Simulation summary

1. Ba2 Co1 O6 Re1 (Fm-3m), Tc-for-Re substitution, 1-in-4 replacement: DFT (r2SCAN) (remark: not the ground state; doubtful) total spin magnetic moment of the cell 14 μ_B
2. Ag2 Sr1 Te2 (P-3m1), (11-20) surface plane, 9.3 Å slab: DFT (r2SCAN) surface energy per unit area 0.38 J m-2
3. Pt1 Rh1 Ti1 Zn1 (I-4m2): MACE-MPA-0 (machine-learned potential) stiffness matrix element C44 90.19 GPa, Poisson's ratio (Voigt–Reuss–Hill average) 0.324
4. ordered Sn0.5Ge0.5Si2N4 (I-4), neutral Sn vacancy, relative to the pure elements, supercell of 56 atoms: SevenNet-l3i5 (machine-learned potential) ΔE_f 6.58 eV
5. Al2 S2 Se1 (C2/m): SevenNet-l3i5+D3(BJ) (machine-learned potential) average volume per atom 20.0 Å^3/atom
6. Pd5Ag3 (Fmmm), (110) surface, 11.4 Å film: hybrid DFT (HSE06) computed bandgap 0.00 eV
7. Co3 Ni3 Pd2 (Pmmm): DFT-PBEsol magnetic moment 1.03 μB/atom
8. Ba1 Cu1 La1 S3 (P21/m): BEEF-vdW electron band mass 0.67 m₀